Calculated properties

We ran HSEsol on Bi2RuFeO6 (R3, #146) (remark: not the ground state) and found that its total magnetic moment per atom is 0.2 Bohr magnetons per atom.
We ran PBEsol on Sr2FeWO6 (Fm-3m) and found that its total magnetic moment per atom is 0.4 Bohr magnetons per atom.